Calculated properties

Within r²SCAN, triclinic CuTiO3 in No. 2 is found to have an elastic constant (C44) of 53.2 GPa, an elastic constant (C55) of 84.5 GPa, an elastic constant (C66) of 79.7 GPa, an elastic constant (C14) of 15.7 GPa, an elastic constant (C15) of -28.1 GPa and an elastic constant (C16) of 43.3 GPa.
Within r²SCAN, BaSrAu4 in P6/mmm is found to have a plasma frequency of 4.46 eV, a rms Fermi velocity of 8.55 ×10⁵ m/s, a resistivity times mean free path of 21.9 ×10⁻¹⁶ Ω m², a lowest plasma frequency of 3.20 eV, a highest plasma frequency of 4.97 eV and a resistivity times mean free path along best axis of 17.8 ×10⁻¹⁶ Ω m².
Within r²SCAN, cubic MgZrIr2 in No. 225 is found to have an interband ε2 (0.5 eV) of 87, an interband ε2 (0.75 eV) of 76, an interband ε2 (1 eV) of 65, an interband ε2 (1.25 eV) of 54, an interband ε2 (1.5 eV) of 36 and an interband ε2 (2 eV) of 11.
Within r2SCAN+U+rVV10, triclinic CoTcO4Br in No. 2 is found to have a mean electron effective mass of 18.00 m_e.
Within r²SCAN, monoclinic CsPuF5 in No. 15 is found to have a net magnetic moment of 0.57 μB/atom.
Within r²SCAN, TaFe2Pd8 in C2/m is found to have a mean Bader charge (Ta) of 1.65 e, a mean Bader charge (Fe) of 0.77 e and a mean Bader charge (Pd) of -0.40 e.
Within r²SCAN, orthorhombic Pt3Zn5 in No. 65 is found to have a plasma frequency of 5.76 eV, a rms Fermi velocity of 9.17 ×10⁵ m/s, a resistivity times mean free path of 14.4 ×10⁻¹⁶ Ω m², a lowest plasma frequency of 4.86 eV, a highest plasma frequency of 6.58 eV and a resistivity times mean free path along best axis of 11.2 ×10⁻¹⁶ Ω m².
Within r2SCAN+rVV10, La6Rh2IrTe3 in C2/m is found to have a nearest neighbours (La–Ir) of 2.92 Å, a nearest neighbours (La–Rh) of 2.94 Å and a nearest neighbours (La–Te) of 3.30 Å.